Relaxed structures from a DFT study of Ti at the coincidence interface of Mo(110) with Ti(0001)

They can include metastable forms and reference structures, such as a clean host or a free molecule. Learned potentials proposed many of the starting structures, and made any amorphous part.

A slab (Mo89Ti57, net moment 15.3 μB), relaxed in r2SCAN with the first 29 atoms held:
146
Lattice="0 7.7175 0 -13.6428 0 0 0 0 33.23" pbc="T T F"
Ti -8.291 3.054 13.339
Ti -9.329 5.986 13.331
Ti -7.268 0.128 13.408
Ti -10.351 1.197 13.42
Ti -13.25 1.734 13.438
Ti -2.464 1.994 13.427
Ti -5.329 2.305 13.435
Ti -11.328 4.028 13.448
Ti -0.557 4.403 13.429
Ti -3.414 4.654 13.423
Ti -6.286 5.035 13.434
Ti -1.513 7.059 13.43
Ti -4.371 7.33 13.424
Ti -12.299 6.763 13.455
Mo -11.559 0.61 15.735
Mo -0.627 0.633 15.671
Mo -8.83 0.688 15.682
Mo -3.367 0.73 15.662
Mo -6.092 0.772 15.713
Mo -12.452 3.169 15.702
Mo -9.736 3.237 15.693
Mo -1.538 3.235 15.662
Mo -7.003 3.317 15.715
Mo -4.283 3.332 15.669
Mo -13.357 5.752 15.683
Mo -10.648 5.784 15.722
Mo -2.453 5.841 15.659
Mo -7.922 5.859 15.689
Mo -5.194 5.923 15.683
Ti -2.847 0.353 6.504
Ti -5.771 0.868 6.513
Ti -8.692 1.435 6.55
Ti -0.887 2.575 6.523
Ti -3.816 3.098 6.5
Ti -6.745 3.623 6.52
Ti -12.585 4.786 6.545
Ti -1.869 5.322 6.513
Ti -4.792 5.839 6.506
Ti -7.721 6.386 6.533
Ti -13.558 7.542 6.535
Ti -11.607 2.02 6.559
Ti -9.656 4.204 6.572
Ti -10.628 6.973 6.573
Ti -7.36 0.355 8.718
Ti -13.221 1.523 8.729
Ti -2.49 2.036 8.696
Ti -5.397 2.555 8.692
Ti -8.326 3.12 8.739
Ti -11.282 3.735 8.743
Ti -0.551 4.272 8.716
Ti -3.462 4.775 8.699
Ti -6.382 5.312 8.699
Ti -12.253 6.491 8.736
Ti -1.524 7.014 8.702
Ti -4.431 7.521 8.697
Ti -10.294 0.975 8.757
Ti -9.307 5.91 8.756
Ti -2.872 0.36 11.104
Ti -5.748 0.801 11.102
Ti -0.941 2.639 11.117
Ti -3.835 3.068 11.106
Ti -6.68 3.53 11.102
Ti -9.683 4.14 11.144
Ti -1.906 5.366 11.108
Ti -4.793 5.789 11.104
Ti -7.642 6.263 11.125
Ti -13.61 7.617 11.134
Ti -8.656 1.306 11.153
Ti -11.662 2.092 11.158
Ti -12.625 4.869 11.151
Ti -10.697 6.997 11.151
Mo -10.63 1.95 17.924
Mo -13.372 1.957 17.888
Mo -7.923 1.991 17.935
Mo -5.19 1.994 17.886
Mo -2.457 1.977 17.866
Mo -11.543 4.519 17.908
Mo -8.825 4.549 17.944
Mo -0.636 4.533 17.874
Mo -6.103 4.573 17.893
Mo -3.368 4.557 17.866
Mo -12.458 7.097 17.902
Mo -9.724 7.104 17.941
Mo -7.015 7.144 17.913
Mo -4.277 7.135 17.873
Mo -1.547 7.112 17.869
Mo -11.56 0.686 20.129
Mo -8.821 0.688 20.136
Mo -6.086 0.69 20.121
Mo -3.365 0.694 20.108
Mo -0.642 0.682 20.113
Mo -12.466 3.255 20.122
Mo -9.738 3.264 20.137
Mo -6.997 3.258 20.134
Mo -4.273 3.268 20.112
Mo -1.553 3.26 20.108
Mo -13.376 5.825 20.118
Mo -10.647 5.836 20.14
Mo -7.905 5.83 20.134
Mo -5.181 5.839 20.114
Mo -2.456 5.834 20.106
Mo -13.378 1.978 22.346
Mo -7.91 1.981 22.348
Mo -2.456 1.973 22.349
Mo -3.365 4.55 22.347
Mo -0.641 4.545 22.349
Mo -9.735 7.113 22.349
Mo -4.27 7.118 22.343
Mo -1.55 7.122 22.349
Mo -10.643 1.972 22.361
Mo -5.184 1.979 22.351
Mo -11.558 4.545 22.356
Mo -8.823 4.547 22.356
Mo -6.088 4.549 22.352
Mo -12.464 7.116 22.355
Mo -7.003 7.122 22.359
Mo -11.564 0.686 24.589
Ti -8.823 0.688 24.577
Mo -6.083 0.691 24.587
Mo -3.377 0.69 24.59
Mo -0.628 0.687 24.591
Mo -12.465 3.257 24.593
Mo -9.739 3.268 24.592
Mo -7.011 3.266 24.594
Mo -4.277 3.267 24.59
Mo -1.55 3.258 24.588
Mo -13.371 5.828 24.591
Mo -10.636 5.828 24.595
Mo -7.908 5.826 24.591
Mo -5.182 5.838 24.591
Mo -2.456 5.838 24.587
Mo -13.374 1.975 26.72
Mo -10.629 1.965 26.7
Mo -7.905 1.992 26.728
Mo -5.195 1.986 26.717
Mo -2.459 1.972 26.71
Mo -11.558 4.543 26.724
Mo -8.823 4.547 26.726
Mo -0.636 4.543 26.714
Mo -6.089 4.552 26.723
Mo -3.37 4.553 26.714
Mo -12.452 7.109 26.718
Mo -9.741 7.102 26.728
Mo -7.018 7.13 26.7
Mo -4.274 7.12 26.72
Mo -1.547 7.125 26.71

A slab (Mo90Ti57, net moment 14.6 μB), relaxed in r2SCAN with the first 29 atoms held:
147
Lattice="0 7.7175 0 -13.6428 0 0 0 0 33.23" pbc="T T F"
Ti -8.291 3.054 13.339
Ti -9.329 5.986 13.331
Ti -7.268 0.128 13.408
Ti -10.351 1.197 13.42
Ti -13.25 1.734 13.438
Ti -2.464 1.994 13.427
Ti -5.329 2.305 13.435
Ti -11.328 4.028 13.448
Ti -0.557 4.403 13.429
Ti -3.414 4.654 13.423
Ti -6.286 5.035 13.434
Ti -1.513 7.059 13.43
Ti -4.371 7.33 13.424
Ti -12.299 6.763 13.455
Mo -11.559 0.61 15.735
Mo -0.627 0.633 15.671
Mo -8.83 0.688 15.682
Mo -3.367 0.73 15.662
Mo -6.092 0.772 15.713
Mo -12.452 3.169 15.702
Mo -9.736 3.237 15.693
Mo -1.538 3.235 15.662
Mo -7.003 3.317 15.715
Mo -4.283 3.332 15.669
Mo -13.357 5.752 15.683
Mo -10.648 5.784 15.722
Mo -2.453 5.841 15.659
Mo -7.922 5.859 15.689
Mo -5.194 5.923 15.683
Ti -10.618 6.964 4.815
Ti -2.873 0.379 6.473
Ti -5.847 0.852 6.532
Ti -8.807 1.386 6.486
Ti -11.561 1.993 6.531
Ti -0.853 2.546 6.509
Ti -3.829 3.109 6.473
Ti -6.764 3.638 6.497
Ti -9.705 4.298 6.542
Ti -12.526 4.882 6.47
Ti -1.849 5.33 6.511
Ti -4.799 5.86 6.463
Ti -7.856 6.382 6.491
Ti -13.456 7.54 6.455
Ti -10.634 6.995 7.096
Ti -7.468 0.345 8.707
Ti -13.185 1.498 8.715
Ti -2.499 2.061 8.67
Ti -5.408 2.564 8.671
Ti -8.304 3.101 8.7
Ti -11.326 3.828 8.741
Ti -0.543 4.245 8.685
Ti -3.485 4.794 8.669
Ti -6.358 5.355 8.658
Ti -1.54 7.074 8.654
Ti -4.442 7.524 8.677
Ti -12.453 6.464 8.896
Ti -10.292 1.176 8.957
Ti -9.185 5.811 8.975
Ti -2.89 0.369 11.101
Ti -5.749 0.801 11.091
Ti -0.973 2.643 11.113
Ti -3.84 3.076 11.098
Ti -6.694 3.546 11.087
Ti -9.686 4.036 11.145
Ti -1.9 5.384 11.086
Ti -4.779 5.783 11.104
Ti -7.575 6.259 11.146
Ti -10.734 6.994 11.091
Ti -0.023 7.644 11.143
Ti -8.595 1.282 11.17
Ti -11.75 2.125 11.165
Ti -12.655 4.862 11.162
Mo -10.629 1.949 17.925
Mo -13.37 1.958 17.888
Mo -7.923 1.991 17.934
Mo -5.19 1.994 17.885
Mo -2.458 1.977 17.867
Mo -11.542 4.519 17.91
Mo -8.824 4.548 17.943
Mo -0.636 4.532 17.875
Mo -6.104 4.572 17.895
Mo -3.368 4.557 17.866
Mo -12.46 7.097 17.903
Mo -9.724 7.103 17.941
Mo -7.016 7.144 17.914
Mo -4.279 7.134 17.874
Mo -1.547 7.113 17.869
Mo -11.558 0.685 20.131
Mo -8.821 0.688 20.137
Mo -6.088 0.692 20.124
Mo -3.365 0.694 20.108
Mo -0.643 0.682 20.112
Mo -12.466 3.253 20.123
Mo -9.736 3.263 20.138
Mo -6.996 3.261 20.131
Mo -4.273 3.27 20.111
Mo -1.551 3.259 20.108
Mo -13.375 5.824 20.117
Mo -10.648 5.833 20.136
Mo -7.906 5.832 20.136
Mo -5.181 5.841 20.115
Mo -2.457 5.835 20.106
Mo -2.457 1.975 22.346
Mo -3.364 4.548 22.345
Mo -0.642 4.548 22.347
Mo -4.273 7.12 22.347
Mo -1.55 7.12 22.346
Mo -13.376 1.975 22.35
Mo -10.644 1.974 22.361
Mo -7.912 1.975 22.36
Mo -5.181 1.975 22.352
Mo -11.555 4.546 22.36
Mo -8.822 4.547 22.36
Mo -6.091 4.548 22.356
Mo -12.466 7.12 22.355
Mo -9.733 7.119 22.361
Mo -7.001 7.121 22.359
Mo -11.556 0.69 24.595
Mo -8.823 0.689 24.599
Mo -6.09 0.688 24.594
Mo -3.365 0.689 24.588
Mo -0.64 0.689 24.589
Mo -12.466 3.262 24.593
Mo -9.734 3.261 24.599
Mo -7 3.261 24.596
Mo -4.273 3.261 24.59
Mo -1.549 3.261 24.587
Mo -13.375 5.834 24.591
Mo -10.646 5.834 24.597
Mo -7.912 5.834 24.598
Mo -5.182 5.833 24.592
Mo -2.457 5.834 24.587
Mo -13.375 1.978 26.719
Mo -10.645 1.978 26.72
Mo -7.912 1.972 26.719
Mo -5.182 1.972 26.718
Mo -2.457 1.975 26.718
Mo -8.823 4.547 26.719
Mo -6.091 4.544 26.719
Mo -3.364 4.546 26.718
Mo -11.556 4.551 26.72
Mo -0.641 4.551 26.718
Mo -12.466 7.123 26.719
Mo -9.734 7.122 26.719
Mo -7.001 7.117 26.72
Mo -4.272 7.117 26.718
Mo -1.549 7.122 26.718

A slab (Mo90Ti56, net moment 15.3 μB), relaxed in r2SCAN with the first 29 atoms held:
146
Lattice="0 7.7175 0 -13.6428 0 0 0 0 33.23" pbc="T T F"
Ti -8.291 3.054 13.339
Ti -9.329 5.986 13.331
Ti -7.268 0.128 13.408
Ti -10.351 1.197 13.42
Ti -13.25 1.734 13.438
Ti -2.464 1.994 13.427
Ti -5.329 2.305 13.435
Ti -11.328 4.028 13.448
Ti -0.557 4.403 13.429
Ti -3.414 4.654 13.423
Ti -6.286 5.035 13.434
Ti -1.513 7.059 13.43
Ti -4.371 7.33 13.424
Ti -12.299 6.763 13.455
Mo -11.559 0.61 15.735
Mo -0.627 0.633 15.671
Mo -8.83 0.688 15.682
Mo -3.367 0.73 15.662
Mo -6.092 0.772 15.713
Mo -12.452 3.169 15.702
Mo -9.736 3.237 15.693
Mo -1.538 3.235 15.662
Mo -7.003 3.317 15.715
Mo -4.283 3.332 15.669
Mo -13.357 5.752 15.683
Mo -10.648 5.784 15.722
Mo -2.453 5.841 15.659
Mo -7.922 5.859 15.689
Mo -5.194 5.923 15.683
Ti -2.846 0.323 6.503
Ti -5.77 0.838 6.513
Ti -8.69 1.405 6.549
Ti -0.886 2.544 6.521
Ti -3.815 3.068 6.499
Ti -6.744 3.592 6.519
Ti -12.582 4.754 6.543
Ti -1.867 5.291 6.511
Ti -4.791 5.81 6.507
Ti -7.719 6.356 6.531
Ti -13.557 7.511 6.534
Ti -11.605 1.989 6.558
Ti -9.654 4.173 6.571
Ti -10.626 6.941 6.573
Ti -7.358 0.328 8.718
Ti -13.22 1.497 8.728
Ti -2.488 2.01 8.695
Ti -5.396 2.529 8.692
Ti -8.324 3.093 8.738
Ti -11.279 3.708 8.742
Ti -0.549 4.245 8.715
Ti -3.46 4.749 8.698
Ti -6.38 5.285 8.699
Ti -12.251 6.463 8.735
Ti -1.523 6.988 8.701
Ti -4.43 7.495 8.697
Ti -10.293 0.947 8.755
Ti -9.305 5.883 8.755
Ti -2.87 0.347 11.103
Ti -5.747 0.788 11.102
Ti -0.94 2.625 11.116
Ti -3.834 3.055 11.105
Ti -6.679 3.517 11.103
Ti -9.682 4.126 11.145
Ti -1.905 5.352 11.107
Ti -4.792 5.777 11.105
Ti -7.641 6.251 11.126
Ti -13.609 7.603 11.134
Ti -8.656 1.294 11.153
Ti -11.66 2.077 11.158
Ti -12.624 4.854 11.15
Ti -10.696 6.982 11.152
Mo -10.629 1.949 17.925
Mo -13.37 1.958 17.889
Mo -7.923 1.991 17.934
Mo -5.19 1.994 17.885
Mo -2.457 1.977 17.867
Mo -11.542 4.519 17.91
Mo -8.825 4.549 17.943
Mo -0.636 4.533 17.875
Mo -6.104 4.573 17.895
Mo -3.369 4.557 17.866
Mo -12.459 7.097 17.902
Mo -9.724 7.104 17.941
Mo -7.016 7.144 17.914
Mo -4.278 7.135 17.875
Mo -1.547 7.112 17.869
Mo -11.558 0.685 20.131
Mo -8.821 0.688 20.137
Mo -6.088 0.692 20.123
Mo -3.365 0.694 20.107
Mo -0.642 0.683 20.112
Mo -12.466 3.253 20.123
Mo -9.736 3.263 20.138
Mo -6.996 3.261 20.131
Mo -4.273 3.27 20.11
Mo -1.551 3.259 20.108
Mo -13.375 5.824 20.117
Mo -10.649 5.834 20.136
Mo -7.907 5.832 20.135
Mo -5.181 5.841 20.115
Mo -2.457 5.835 20.105
Mo -13.375 1.975 22.35
Mo -2.457 1.975 22.345
Mo -3.365 4.548 22.345
Mo -0.642 4.548 22.346
Mo -4.273 7.12 22.346
Mo -1.55 7.12 22.345
Mo -10.644 1.974 22.361
Mo -7.912 1.975 22.36
Mo -5.181 1.975 22.351
Mo -11.555 4.547 22.359
Mo -8.822 4.547 22.36
Mo -6.091 4.548 22.355
Mo -12.466 7.12 22.354
Mo -9.733 7.119 22.361
Mo -7.002 7.12 22.359
Mo -11.556 0.689 24.594
Mo -8.823 0.689 24.598
Mo -6.09 0.688 24.593
Mo -3.365 0.689 24.587
Mo -0.64 0.689 24.588
Mo -12.466 3.262 24.593
Mo -9.734 3.261 24.598
Mo -7 3.261 24.595
Mo -4.273 3.261 24.589
Mo -1.549 3.261 24.587
Mo -13.375 5.834 24.59
Mo -10.646 5.834 24.596
Mo -7.911 5.834 24.597
Mo -5.181 5.833 24.591
Mo -2.457 5.834 24.586
Mo -13.375 1.978 26.717
Mo -10.645 1.978 26.719
Mo -7.912 1.972 26.719
Mo -5.182 1.972 26.717
Mo -2.457 1.975 26.717
Mo -8.822 4.546 26.718
Mo -6.091 4.544 26.718
Mo -3.364 4.546 26.717
Mo -11.556 4.551 26.718
Mo -0.642 4.551 26.717
Mo -12.466 7.123 26.718
Mo -9.735 7.123 26.718
Mo -7.001 7.117 26.718
Mo -4.272 7.117 26.717
Mo -1.549 7.122 26.717

A slab (Mo90Ti57, net moment 11.1 μB), relaxed in r2SCAN with the first 29 atoms held:
147
Lattice="0 7.7175 0 -13.6428 0 0 0 0 33.23" pbc="T T F"
Ti -8.291 3.054 13.339
Ti -9.329 5.986 13.331
Ti -7.268 0.128 13.408
Ti -10.351 1.197 13.42
Ti -13.25 1.734 13.438
Ti -2.464 1.994 13.427
Ti -5.329 2.305 13.435
Ti -11.328 4.028 13.448
Ti -0.557 4.403 13.429
Ti -3.414 4.654 13.423
Ti -6.286 5.035 13.434
Ti -1.513 7.059 13.43
Ti -4.371 7.33 13.424
Ti -12.299 6.763 13.455
Mo -11.559 0.61 15.735
Mo -0.627 0.633 15.671
Mo -8.83 0.688 15.682
Mo -3.367 0.73 15.662
Mo -6.092 0.772 15.713
Mo -12.452 3.169 15.702
Mo -9.736 3.237 15.693
Mo -1.538 3.235 15.662
Mo -7.003 3.317 15.715
Mo -4.283 3.332 15.669
Mo -13.357 5.752 15.683
Mo -10.648 5.784 15.722
Mo -2.453 5.841 15.659
Mo -7.922 5.859 15.689
Mo -5.194 5.923 15.683
Ti -10.624 6.965 4.727
Ti -2.878 0.38 6.471
Ti -5.851 0.856 6.532
Ti -8.798 1.372 6.49
Ti -11.564 1.998 6.545
Ti -0.857 2.546 6.512
Ti -3.827 3.108 6.47
Ti -6.76 3.644 6.486
Ti -12.515 4.883 6.474
Ti -1.843 5.331 6.5
Ti -4.792 5.858 6.463
Ti -7.849 6.382 6.5
Ti -13.456 7.549 6.468
Ti -9.701 4.287 6.553
Ti -10.626 6.987 7.058
Ti -7.46 0.339 8.715
Ti -13.191 1.507 8.725
Ti -2.502 2.058 8.672
Ti -5.405 2.566 8.668
Ti -8.298 3.095 8.696
Ti -0.542 4.254 8.683
Ti -3.475 4.792 8.665
Ti -6.354 5.345 8.66
Ti -1.544 7.069 8.654
Ti -4.445 7.523 8.676
Ti -11.323 3.83 8.751
Ti -10.29 1.167 8.945
Ti -12.444 6.471 8.887
Ti -9.182 5.814 8.965
Ti -2.889 0.369 11.1
Ti -5.746 0.803 11.093
Ti -0.971 2.646 11.114
Ti -3.841 3.078 11.098
Ti -6.691 3.544 11.087
Ti -9.68 4.039 11.146
Ti -1.9 5.383 11.088
Ti -4.778 5.785 11.103
Ti -7.577 6.258 11.147
Ti -10.732 6.99 11.088
Ti -0.021 7.643 11.144
Ti -8.599 1.282 11.171
Ti -11.744 2.122 11.167
Ti -12.657 4.863 11.163
Mo -13.369 1.959 17.888
Mo -10.628 1.95 17.925
Mo -7.922 1.992 17.934
Mo -5.189 1.995 17.885
Mo -2.457 1.978 17.867
Mo -11.542 4.52 17.91
Mo -8.824 4.549 17.943
Mo -0.635 4.533 17.875
Mo -6.103 4.573 17.895
Mo -3.368 4.559 17.866
Mo -12.459 7.098 17.903
Mo -9.723 7.105 17.941
Mo -7.015 7.145 17.914
Mo -4.278 7.135 17.874
Mo -1.546 7.114 17.869
Mo -11.558 0.686 20.131
Mo -8.82 0.689 20.137
Mo -6.087 0.693 20.123
Mo -3.364 0.695 20.108
Mo -0.642 0.683 20.112
Mo -12.465 3.254 20.123
Mo -9.735 3.264 20.138
Mo -6.995 3.262 20.131
Mo -4.272 3.271 20.111
Mo -1.55 3.26 20.108
Mo -13.374 5.825 20.117
Mo -10.648 5.834 20.136
Mo -7.906 5.833 20.136
Mo -5.18 5.842 20.115
Mo -2.457 5.836 20.105
Mo -2.456 1.976 22.345
Mo -3.364 4.549 22.345
Mo -0.641 4.548 22.347
Mo -4.272 7.121 22.347
Mo -1.549 7.121 22.346
Mo -13.375 1.976 22.35
Mo -10.643 1.975 22.361
Mo -7.911 1.976 22.36
Mo -5.181 1.976 22.352
Mo -11.555 4.547 22.359
Mo -8.822 4.548 22.36
Mo -6.091 4.549 22.356
Mo -12.465 7.121 22.355
Mo -9.732 7.12 22.361
Mo -7.001 7.121 22.359
Mo -11.556 0.69 24.595
Mo -8.822 0.689 24.599
Mo -6.09 0.689 24.594
Mo -3.364 0.69 24.588
Mo -0.64 0.69 24.589
Mo -12.465 3.263 24.593
Mo -9.734 3.262 24.598
Mo -7 3.262 24.596
Mo -4.273 3.262 24.59
Mo -1.548 3.262 24.587
Mo -13.374 5.835 24.591
Mo -10.645 5.835 24.597
Mo -7.911 5.835 24.598
Mo -5.181 5.834 24.592
Mo -2.456 5.835 24.587
Mo -13.375 1.979 26.718
Mo -10.645 1.979 26.72
Mo -7.911 1.973 26.719
Mo -5.181 1.972 26.718
Mo -2.456 1.976 26.717
Mo -8.823 4.548 26.719
Mo -6.09 4.545 26.719
Mo -3.363 4.547 26.718
Mo -11.555 4.551 26.719
Mo -0.641 4.551 26.718
Mo -12.465 7.124 26.719
Mo -9.734 7.123 26.719
Mo -7.001 7.117 26.719
Mo -4.272 7.118 26.718
Mo -1.549 7.122 26.718
